{"formula": "half-Heusler TiPtGe", "sg": "F-43m", "case": "Si on Ge's site, in the growth that favours it most", "xc": "r2SCAN with HSE06 band edges", "formation energy E_f of the defect with charge 0 for a Fermi level at the top of the valence band [eV]": 0.01}
{"formula": "BaAu2SiSe4", "sg": "I222", "case": "(001) surface, ending in Au over 2 Se", "xc": "r2SCAN+rVV10", "E_surf [J/m^2]": 0.42}
{"formula": "LaPdSn", "sg": "P-62m", "case": "(11-21) surface, ending in 2 Pd over 2 La", "xc": "r2SCAN meta-GGA", "vacuum work function [eV]": 3.16}
{"formula": "Ca₂MnHfO₆(010) slab", "sg": "P2₁/c", "case": "O termination above O and Ca", "xc": "r2SCAN+U", "occupied surface-state energy relative to the VBM [eV]": 0.72, "depth of empty surface states below the conduction band minimum [eV]": 0.26, "half the trace of the surface stress tensor (tensile positive) [N/m]": 0.6}
{"formula": "InGaZnO4", "sg": "P2/m", "case": "Hf on In's site next to a vacancy of In, an ordered alloy", "xc": "HSE06 hybrid DFT", "remark": "Hf_In–v_In can rearrange into a lower defect; the host may rearrange around v_In(0)", "binding energy for neutral defects (energy cost of separating the pair) [eV]": 2.16}
{"formula": "Ge₀.₀₂₅Zr₀.₉₇₅O₂", "sg": "P2₁/c", "case": "chemically disordered alloy", "xc": "HSE06 hybrid DFT", "energy gap E_g from the VBM to the CB valley at k ≈ (0.45, 0, 0.14) [eV]": 5.11}
{"formula": "IrPS", "sg": "P213", "case": "S vacancy", "xc": "r2SCAN with HSE06 band edges", "transition level ε(2+/+) measured from the VBM [eV]": 0.81, "transition level ε(2+/+) measured down from the CBM [eV]": 1.90, "transition level ε(+/0) measured from the VBM [eV]": 0.96, "transition level ε(+/0) measured down from the CBM [eV]": 1.75, "transition level ε(0/−) measured from the VBM [eV]": 2.09, "transition level ε(0/−) measured down from the CBM [eV]": 0.62}
{"formula": "LiTaO₂(101̄2) slab", "sg": "P6₃/mmc", "case": "O termination above Ta, from the bulk band edges", "xc": "HSE06 hybrid DFT", "E_vac − E_VBM [eV]": 4.66}
{"formula": "Ga₂Al₂As₂O₉", "sg": "Pbam", "case": "substitutional Si on the Ga site (SiGa)", "xc": "r2SCAN with HSE06 band edges", "zero-phonon line (ZPL) for hole capture at q = 0 [eV]": 3.33, "reorganization energy for hole capture by the q = 0 defect [eV]": 1.70, "avg. phonon energy (h⁺ capture at q = 0) [meV]": 47, "lower bound on the HR factor for hole capture at charge 0": 36.3, "classical barrier for nonradiative hole capture in charge state 0 [eV]": 0.39, "photoluminescence peak energy for radiative recombination of a valence-band hole with the defect in charge state 0 [eV]": 1.63}
{"formula": "Ca2Pd2Si", "sg": "Fdd2", "case": "(010) surface, ending in half a plane of Ca over Si", "xc": "r2SCAN meta-GGA", "vacuum work function [eV]": 3.16}
{"formula": "KCu₄As₂(101̄1) slab", "sg": "R3̄m", "case": "half a layer of K termination above Cu", "xc": "r2SCAN meta-GGA", "E_surf [J/m^2]": 0.84}
{"formula": "Sn₂OF₂(110) slab", "sg": "C2/m", "case": "F termination above Sn", "xc": "r2SCAN+rVV10", "calculated surface gap [eV]": 2.62}
{"formula": "PtSe(101̄10) slab", "sg": "R3̄m", "case": "half a layer of Se termination above Pt", "xc": "r2SCAN+rVV10", "vacuum work function [eV]": 5.28}
{"formula": "BaMgBiF(100) slab", "sg": "P4/nmm", "case": "BaMgBiF termination above BaMgBiF, from the bulk band edges", "xc": "HSE06 hybrid DFT", "CBM depth below vacuum [eV]": 2.20}
{"formula": "Ta14AuS2", "sg": "R-3", "case": "neutral S vacancy, S-rich", "xc": "r2SCAN meta-GGA", "formation energy before geometry optimization [eV]": 3.88, "change in total magnetic moment [μ_B]": 0.0}
{"formula": "Tl3BSe3", "sg": "P21/m", "case": "Tl on Se's site, site 2e at 0.31 0.25 0.55, in the growth that favours it most", "xc": "r2SCAN+rVV10 with HSE06 band edges", "remark": "further charges may be stable", "formation energy E_f of the defect with charge +3 for a Fermi level at the top of the valence band [eV]": 0.95, "formation energy E_f of the defect with charge +2 for a Fermi level at the top of the valence band [eV]": 1.48, "formation energy E_f of the defect with charge +1 for a Fermi level at the top of the valence band [eV]": 1.87, "formation energy E_f of the defect with charge 0 for a Fermi level at the top of the valence band [eV]": 3.01}
{"formula": "Ba₄Nb₂TeO₁₂", "sg": "R3m", "case": "substitutional N on the O site (NO), 9b position, fractional coordinates 0.17, 0.83, 0.33", "xc": "r2SCAN with HSE06 band edges", "transition level ε(3+/2+) measured from the VBM [eV]": 0.28, "transition level ε(3+/2+) measured down from the CBM [eV]": 4.15, "transition level ε(2+/+) measured from the VBM [eV]": 1.05, "transition level ε(2+/+) measured down from the CBM [eV]": 3.38, "transition level ε(+/0) measured from the VBM [eV]": 1.30, "transition level ε(+/0) measured down from the CBM [eV]": 3.13}
{"formula": "ZnGa₀.₅Al₁.₅O₄", "sg": "Fd3̄m", "case": "chemically disordered alloy", "xc": "r2SCAN meta-GGA", "heat of formation [eV atom⁻¹]": -2.67}
{"formula": "Li2MgBr4", "sg": "Cmmm", "case": "Sc on Mg's site", "xc": "r2SCAN with HSE06 band edges", "transition level ε(+/0) measured from the VBM [eV]": 4.09, "transition level ε(+/0) measured down from the CBM [eV]": 1.71}
{"formula": "tellurium dioxide(110) slab", "sg": "Ima2", "case": "O termination above Te", "xc": "r2SCAN meta-GGA", "outward shift δz of outer O atoms with respect to mid-slab [Å]": -0.23}
{"formula": "Ruddlesden-Popper Sr2SnO4", "sg": "I4/mmm", "case": "interstitial Sn", "xc": "r2SCAN with HSE06 band edges", "remark": "further charges may be stable", "number of unpaired electrons in the +4 charge state": 0.00, "number of unpaired electrons in the +2 charge state": 0.00, "number of unpaired electrons in the +1 charge state": 1, "number of unpaired electrons in the 0 charge state": 0.00}
{"formula": "Cu₂Zn₀.₇₅Fe₀.₂₅SnS₄", "sg": "I4̄2m", "case": "chemically disordered alloy", "xc": "r2SCAN meta-GGA", "alloy formation energy relative to the end members [meV/atom]": -0.3, "enthalpic interaction parameter [eV per shared site]": -0.013, "spin magnetisation per atom [Bohr magnetons per atom]": 0.00, "ρ [g/cc]": 4.59, "departure of the cell volume from Vegard's law (positive if larger) [%]": 0.0}
{"formula": "ZnC₄O₄·2H₂O", "sg": "C2/c", "case": "neutral O monovacancy (VO), Wyckoff position 8f (0.11, 0.13, 1.0), in the O-rich limit", "xc": "r2SCAN meta-GGA", "formation energy before geometry optimization [eV]": 6.75, "change in total magnetic moment [μ_B]": 0.0}
{"formula": "Zr₀.₆₃₃Hf₀.₃₆₇S₃", "sg": "P2₁/m", "case": "chemically disordered alloy", "xc": "HSE06 hybrid DFT", "calculated SOC-corrected band gap [eV]": 1.96, "calculated direct gap E_g^dir [eV]": 2.04, "calculated band gap bowing parameter [eV]": 0.05}